1. In3GaP2As2 (space group Amm2), at 0.5 GPa: HSE06@PBE calculated bandgap energy 0.84 eV
2. ordered GaSb0.75P0.25 (space group P-43m): SevenNet-0 (machine-learned potential) cell volume per atom 27.4 Å³ per atom